First-principles data

We ran PBEsol ΔSCF on r2SCAN+rVV10 geometries on an O atom (bonded to C and Si, and to Ge of the surface) of intact adsorbed Si(OEt)4 on p(2×2) asymmetric-dimer reconstruction of clean Ge(100) (0.78 nm⁻² coverage) (remark: not checked against measurements) and found that its O 1s core-level shift relative to O bonded to C and Si in gas-phase TEOS is 0.26 eV.